First-principles data

SSc₄Se₃Te₂ (C2, No. 5), (010) biaxial strain, ε = +2%
functional: r2SCAN+D3(BJ)
remark: doubtful
average electronic part of the relative permittivity: 9.174
orientationally averaged refractive index in the long-wavelength limit: 3.029

Br₆Li₃Lu (R3, No. 146)
functional: PBEsol
static dielectric constant: 10.3

BaCoMnP₂ (I4̄m2, No. 119)
functional: PET-OMat-S (machine-learned potential)
K_0: 79 GPa

Mg3Pt3Ge (R-3m), on the lattice of Mg3Rh3Ge
functional: optB86b-vdW
calculated band gap: 0.00 eV

CsH₆IrSr (F4̄3m, No. 216)
functional: PBEsol
volume per atom: 14.7 Å³/atom

O₆SrTa₂ (C2/m, No. 12)
functional: r²SCAN
ρ: 6.811 g/cc
mean NN distance: 1.951 Å
length of lattice vector a: 10.01 Å
lattice parameter b: 3.870 Å
cell parameter along the c axis: 7.571 Å
cell angle beta (conventional cell): 114.9 degrees

F₆Li₂Si (P3̄1m, No. 162)
functional: r²SCAN
remark: without LO-TO splitting
highest-frequency Γ mode without LO–TO splitting: 704 1/cm

Sb₂Se₂Te (R3m, No. 160)
functional: HISS
calculated band gap: 0.68 eV